Within optPBE-vdW, Cs2SrPb2Se4 (C2/m, no. 12) ((001)-plane biaxial strain: -0.5%) is found to have a volume of 37.5 A^3/atom.
Within BLYP, Pb2CdSn3Se6 (C2/m) is found to have a ΔE_f of -0.49 eV per atom.